compound	symmetry	functional	remark	magnetic moment [Bohr magnetons per atom]
Y2NiCrO6	P21/c	r²SCAN	the magnetic order is undecided	0.40
Co₂TiO₄ (dicobalt titanate)	R3m, no. 160	r²SCAN+U+rVV10	-	0.43
HfLu₂MgO₆	R3, no. 146	r²SCAN	-	0.00
Ga₆Hf₄Rh₇	Im3̄m, no. 229	r²SCAN	-	0.00
Mn2OsPt	I4/mmm	GGA-PBE	-	0.00
C₂Ni₆V₃	I4/mmm, no. 139	r²SCAN	the magnetic order is undecided	0.00
Be₆CoFeNi₂	P4/mmm, no. 123	r²SCAN	-	0.00
double perovskite Ba₂MoO₆Zn	-	r²SCAN	-	0.00
Ac2Pt2In	C2/c	r²SCAN	-	0.00
O₆Ra₂WZn	R3̄m, no. 166	r²SCAN	-	0.00
FeKO₃	P6₃/mmc, no. 194	r²SCAN+U	-	0.00
Fe2O3(OH)	C2/m	r²SCAN+U	-	0.00
B2 AuTm	-	GGA-PBEsol	4f moments left out	0.00
Cs₅I₃Se	P6₃/mcm, no. 193	r²SCAN+rVV10	-	0.00
Pb₂O₃ (dilead trioxide)	P2₁/c, no. 14	r²SCAN	-	0.00
AcFeO₆Th₂	R3̄m, no. 166	r²SCAN+U	-	0.00
Cs₃Fe₂S₄	P2/m, no. 10	r²SCAN	-	0.00
O₄Se₃Ti₂Y₂	I4/mmm, no. 139	HSE	-	0.00
AuGaCl5	C2	r²SCAN+D4	-	0.00
Rh₃Ti₂Zr₃	P6₃/mcm, no. 193	r²SCAN	the magnetic order is undecided	0.14
ordered Hg₀.₅Cd₀.₅Te	Cmmm, no. 65	r²SCAN+rVV10	-	0.00
InNi₂Th₂	P4/mbm, no. 127	r²SCAN	-	0.00
Al₇Ni₃	Im3̄m, no. 229	GGA-PBE	-	0.00
O₆Sn₂Tc	P4₂/mnm, no. 136	r²SCAN	-	0.00